Computed values

At the r2SCAN+rVV10 level, Hf(NMe2)4 adsorbed on bare tetragonal SrTiO3(001), TiO2-ended (non-dissociative adsorption, θ = 0.83 nm⁻²) (remark: partly dissociated, with a bond stretched by over 18%; the real surface's reconstruction is left out; at best metastable, as a reacted form is lower in r2SCAN+rVV10; a bond of the surface opens) shows a shortest bond from adsorbate Hf to surface O of 2.10 Å, a shortest bond from adsorbate N to surface Ti of 2.05 Å, a largest change in Hf-N bond length on adsorption of 0.413 Å, a largest change in C-N bond length on adsorption of 0.031 Å and a largest change in C-H bond length on adsorption of -0.014 Å.